Computed values

trigonal Cs3LaSb2O6 in P-3m1, #164 / r2SCAN meta-GGA / Cs 5p PDOS per atom integrated over occupied states 5.9 / centroid of the occupied Cs 5p PDOS (E_VBM = 0) -7.29 eV / La 5d PDOS per atom integrated over occupied states 1.2 / centroid of the occupied La 5d PDOS (E_VBM = 0) -2.71 eV / La 4f PDOS per atom integrated over occupied states 0.2 / centroid of the occupied La 4f PDOS (E_VBM = 0) -1.68 eV
orthorhombic Pd2RuTe2 in Ibam, #72 / r2SCAN meta-GGA / Te 5p PDOS per atom integrated over occupied states 4.0 / mean energy of the filled tellurium 5p states measured from the Fermi level -4.38 eV
hexagonal Zr3FeGa3Ge2 in P-62m, #189 / r2SCAN meta-GGA / Ga 4p PDOS per atom integrated over occupied states 2.2 / mean energy of the filled gallium 4p states measured from the Fermi level -4.27 eV / Ge 4s PDOS per atom integrated over occupied states 1.2 / mean energy of the filled germanium 4s states measured from the Fermi level -9.82 eV / Ge 4p PDOS per atom integrated over occupied states 3.0 / mean energy of the filled germanium 4p states measured from the Fermi level -3.90 eV
cubic Cs2LiLaAt6 in Fm-3m, #225 / r2SCAN+rVV10 / At 6p PDOS per atom integrated over occupied states 5.5 / centroid of the occupied At 6p PDOS (E_VBM = 0) -1.30 eV
tetragonal La2Pd4ZnGa3 in P-4m2, #115 / r2SCAN meta-GGA / Zn 3d PDOS per atom integrated over occupied states 10 / mean energy of the filled zinc 3d states measured from the Fermi level -7.41 eV / Ga 4s PDOS per atom integrated over occupied states 1.2 / mean energy of the filled gallium 4s states measured from the Fermi level -6.62 eV / Ga 4p PDOS per atom integrated over occupied states 2.2 / mean energy of the filled gallium 4p states measured from the Fermi level -2.61 eV
monoclinic Zr6PdAu5 in C2/m, #12 / r2SCAN meta-GGA / Zr 4d PDOS per atom integrated over occupied states 3.1 / mean energy of the filled zirconium 4d states measured from the Fermi level -2.21 eV / Pd 4d PDOS per atom integrated over occupied states 9.2 / mean energy of the filled palladium 4d states measured from the Fermi level -3.40 eV / Au 5d PDOS per atom integrated over occupied states 9.5 / mean energy of the filled gold 5d states measured from the Fermi level -5.31 eV
tetragonal Ti4WAl3 in P4/mmm, #123 / r2SCAN meta-GGA / Ti 3d PDOS per atom integrated over occupied states 3.0 / mean energy of the filled titanium 3d states measured from the Fermi level -1.93 eV / W 5d PDOS per atom integrated over occupied states 5.2 / mean energy of the filled tungsten 5d states measured from the Fermi level -2.12 eV / Al 3p PDOS per atom integrated over occupied states 2.5 / mean energy of the filled aluminum 3p states measured from the Fermi level -3.14 eV
hexagonal ordered LaNiSb0.5As0.5 in P-6m2, #187 / r2SCAN meta-GGA / Sb 5s PDOS per atom integrated over occupied states 1.5 / mean energy of the filled antimony 5s states measured from the Fermi level -9.85 eV / Sb 5p PDOS per atom integrated over occupied states 3.7 / mean energy of the filled antimony 5p states measured from the Fermi level -3.12 eV / As 4s PDOS per atom integrated over occupied states 1.5 / mean energy of the filled arsenic 4s states measured from the Fermi level -11.26 eV
cubic TbN in Fm-3m, #225 / r2SCAN meta-GGA / Tb 5d PDOS per atom integrated over occupied states 1.5 / centroid of the occupied Tb 5d PDOS (E_VBM = 0) -2.00 eV / N 2p PDOS per atom integrated over occupied states 4.1 / centroid of the occupied N 2p PDOS (E_VBM = 0) -1.80 eV
Zr6RuPt in I4/mmm / r2SCAN meta-GGA / Zr 4d PDOS per atom integrated over occupied states 3.1 / mean energy of the filled zirconium 4d states measured from the Fermi level -1.63 eV / Ru 4d PDOS per atom integrated over occupied states 7.4 / mean energy of the filled ruthenium 4d states measured from the Fermi level -2.36 eV / Pt 5d PDOS per atom integrated over occupied states 8.9 / mean energy of the filled platinum 5d states measured from the Fermi level -4.21 eV
La2PtGa3 in Fmmm / r2SCAN meta-GGA / La 5d PDOS per atom integrated over occupied states 2.0 / mean energy of the filled lanthanum 5d states measured from the Fermi level -2.23 eV / La 4f PDOS per atom integrated over occupied states 0.2 / mean energy of the filled lanthanum 4f states measured from the Fermi level -1.54 eV / Pt 5d PDOS per atom integrated over occupied states 8.9 / mean energy of the filled platinum 5d states measured from the Fermi level -3.26 eV
rhombohedral La2AgZn16 in R3m, #160 / r2SCAN meta-GGA / Zn 3d PDOS per atom integrated over occupied states 10 / mean energy of the filled zinc 3d states measured from the Fermi level -7.59 eV
orthorhombic Cu2OSe in Cmcm, #63 / r2SCAN meta-GGA / Cu 3d PDOS per atom integrated over occupied states 9.5 / mean energy of the filled copper 3d states measured from the Fermi level -2.59 eV / O 2p PDOS per atom integrated over occupied states 5.1 / mean energy of the filled oxygen 2p states measured from the Fermi level -4.85 eV / Se 4p PDOS per atom integrated over occupied states 4.6 / mean energy of the filled selenium 4p states measured from the Fermi level -3.62 eV
tetragonal CaFeNiP2 in I-4m2, #119 / r2SCAN meta-GGA / Fe 3d PDOS per atom integrated over occupied states 6.9 / mean energy of the filled iron 3d states measured from the Fermi level -2.69 eV / Ni 3d PDOS per atom integrated over occupied states 8.9 / mean energy of the filled nickel 3d states measured from the Fermi level -2.54 eV / P 3p PDOS per atom integrated over occupied states 4.0 / mean energy of the filled phosphorus 3p states measured from the Fermi level -4.66 eV
monoclinic AuGeBi in C2, #5 / r2SCAN+rVV10 / Bi 6s PDOS per atom integrated over occupied states 1.8 / mean energy of the filled bismuth 6s states measured from the Fermi level -11.02 eV / Bi 6p PDOS per atom integrated over occupied states 3.2 / mean energy of the filled bismuth 6p states measured from the Fermi level -2.85 eV
hexagonal Zr6SiBi2 in P-62m, #189 / r2SCAN meta-GGA / Zr 4d PDOS per atom integrated over occupied states 3.2 / mean energy of the filled zirconium 4d states measured from the Fermi level -1.98 eV / Si 3p PDOS per atom integrated over occupied states 3.0 / mean energy of the filled silicon 3p states measured from the Fermi level -3.24 eV / Bi 6s PDOS per atom integrated over occupied states 1.6 / mean energy of the filled bismuth 6s states measured from the Fermi level -12.10 eV
triclinic RaY2Si2O7F2 in P-1, #2 / r2SCAN meta-GGA / Y 4d PDOS per atom integrated over occupied states 1.1 / centroid of the occupied Y 4d PDOS (E_VBM = 0) -3.09 eV / Si 3p PDOS per atom integrated over occupied states 0.9 / centroid of the occupied Si 3p PDOS (E_VBM = 0) -3.97 eV / O 2p PDOS per atom integrated over occupied states 5.1 / centroid of the occupied O 2p PDOS (E_VBM = 0) -2.34 eV
monoclinic Sc4Ru2Sn5 in P2/m, #10 / r2SCAN meta-GGA / Sn 5p PDOS per atom integrated over occupied states 2.8 / mean energy of the filled tin 5p states measured from the Fermi level -3.01 eV
hexagonal YZrNi2P2 in P63/mmc, #194 / r2SCAN meta-GGA / P 3p PDOS per atom integrated over occupied states 3.9 / mean energy of the filled phosphorus 3p states measured from the Fermi level -4.23 eV
C17H13NO4 in P21 / r2SCAN+rVV10 / N 2p PDOS per atom integrated over occupied states 3.5 / centroid of the occupied N 2p PDOS (E_VBM = 0) -6.33 eV
Mg3Au4Ga7 in C2/m / r2SCAN meta-GGA / Au 5d PDOS per atom integrated over occupied states 9.6 / mean energy of the filled gold 5d states measured from the Fermi level -5.58 eV / Ga 4s PDOS per atom integrated over occupied states 1.3 / mean energy of the filled gallium 4s states measured from the Fermi level -6.46 eV / Ga 4p PDOS per atom integrated over occupied states 2.4 / mean energy of the filled gallium 4p states measured from the Fermi level -4.03 eV
monoclinic Pd2N2F3 in C2/m, #12 / r2SCAN+rVV10 / Pd 4d PDOS per atom integrated over occupied states 8.6 / centroid of the occupied Pd 4d PDOS (E_VBM = 0) -2.23 eV / N 2p PDOS per atom integrated over occupied states 3.2 / centroid of the occupied N 2p PDOS (E_VBM = 0) -7.96 eV / F 2p PDOS per atom integrated over occupied states 5.6 / centroid of the occupied F 2p PDOS (E_VBM = 0) -4.87 eV
triclinic C13H6F5NO2 in P-1, #2 / r2SCAN+rVV10 / N 2p PDOS per atom integrated over occupied states 3.7 / centroid of the occupied N 2p PDOS (E_VBM = 0) -6.42 eV / F 2p PDOS per atom integrated over occupied states 5.2 / centroid of the occupied F 2p PDOS (E_VBM = 0) -6.41 eV
trigonal ZnGeF6 in P-31c, #163 / r2SCAN meta-GGA / Zn 3d PDOS per atom integrated over occupied states 10 / centroid of the occupied Zn 3d PDOS (E_VBM = 0) -2.17 eV / Ge 4s PDOS per atom integrated over occupied states 0.5 / centroid of the occupied Ge 4s PDOS (E_VBM = 0) -7.17 eV / Ge 4p PDOS per atom integrated over occupied states 0.7 / centroid of the occupied Ge 4p PDOS (E_VBM = 0) -4.18 eV
monoclinic La2PdPtAu in P21/m, #11 / r2SCAN meta-GGA / Pt 5d PDOS per atom integrated over occupied states 8.9 / mean energy of the filled platinum 5d states measured from the Fermi level -3.35 eV / Au 5d PDOS per atom integrated over occupied states 9.6 / mean energy of the filled gold 5d states measured from the Fermi level -4.91 eV
monoclinic Tl3LaY2S6 in C2/m, #12 / r2SCAN+rVV10 / Y 4d PDOS per atom integrated over occupied states 1.7 / S 3p PDOS per atom integrated over occupied states 4.7 / centroid of the occupied S 3p PDOS (E_VBM = 0) -2.42 eV
Mn3Pt7 in C2/m / r2SCAN meta-GGA / Mn 3d PDOS per atom integrated over occupied states 5.5 / mean energy of the filled manganese 3d states measured from the Fermi level -3.03 eV / Pt 5d PDOS per atom integrated over occupied states 9.0 / mean energy of the filled platinum 5d states measured from the Fermi level -3.45 eV
triclinic C5H18CeClO10 in P-1, #2 / r2SCAN+rVV10 / Ce 5d PDOS per atom integrated over occupied states 1.1 / centroid of the occupied Ce 5d PDOS (E_VBM = 0) -6.69 eV / Ce 4f PDOS per atom integrated over occupied states 1.2 / centroid of the occupied Ce 4f PDOS (E_VBM = 0) -0.28 eV / H 1s PDOS per atom integrated over occupied states 0.5 / centroid of the occupied H 1s PDOS (E_VBM = 0) -8.42 eV
D03 Cu3Sb / r2SCAN meta-GGA / Cu 3d PDOS per atom integrated over occupied states 9.8 / mean energy of the filled copper 3d states measured from the Fermi level -3.71 eV / Sb 5s PDOS per atom integrated over occupied states 1.7 / mean energy of the filled antimony 5s states measured from the Fermi level -10.63 eV / Sb 5p PDOS per atom integrated over occupied states 4.1 / mean energy of the filled antimony 5p states measured from the Fermi level -4.84 eV
cubic BaCaAgBi in F-43m, #216 / r2SCAN+rVV10 / Ba 5p PDOS per atom integrated over occupied states 6.0 / centroid of the occupied Ba 5p PDOS (E_VBM = 0) -14.08 eV / Ag 4d PDOS per atom integrated over occupied states 9.9 / centroid of the occupied Ag 4d PDOS (E_VBM = 0) -4.71 eV / Bi 6s PDOS per atom integrated over occupied states 1.8 / centroid of the occupied Bi 6s PDOS (E_VBM = 0) -10.60 eV
cubic Cs4Ag3CuF12 in Im-3m, #229 / r2SCAN+U / F 2p PDOS per atom integrated over occupied states 5.7 / mean energy of the filled fluorine 2p states measured from the Fermi level -3.28 eV
monoclinic Zr2Mo in C2/m, #12 / r2SCAN meta-GGA / Zr 4d PDOS per atom integrated over occupied states 3.0 / mean energy of the filled zirconium 4d states measured from the Fermi level -1.58 eV / Mo 4d PDOS per atom integrated over occupied states 5.4 / mean energy of the filled molybdenum 4d states measured from the Fermi level -1.54 eV